La$_2$Pd$_2$Pt$_4$Ga (space group #5) by rMS-RPBEl -> average DOS within approximately ±0.4 eV of the Fermi level 0.360 states/eV per atom
Na$_2$PdH$_4$ (space group #139) by r²SCAN -> V/N 12.9 Å³/atom